compound & case & theory & remark & result \\
\hline
one rhodium atom on a free-standing graphene sheet with a double-vacancy defect & - & HSE06+rVV10 on r2SCAN+rVV10 geometries & the same calculation in r2SCAN+rVV10 missed its lab check & binding energy (at its deepest site, against the free atom, positive if bound) 6.49 eV; energy relative to the free atom (at the transition state for passing through) -5.86 eV; energy relative to an adatom on the pristine sheet (at its deepest site) -5.22 eV; energy relative to an adatom on the pristine sheet (at the transition state for passing through) -4.59 eV \\
low-density amorphous structure of InGaZnO4 at 4.75 grams per cubic centimetre & Ga atom (neighbours O at 1.82, 1.83, 1.84 and 1.88 Å; nearest metal Ga at 2.88 Å), non-defective cell, melt-quench realization 1 & HSE06 ΔSCF on r2SCAN geometries & not checked against measurements; a learned potential made the glass & core-level Ga 2p binding-energy shift (relative to its element's mean in the defect-free film) -0.30 eV \\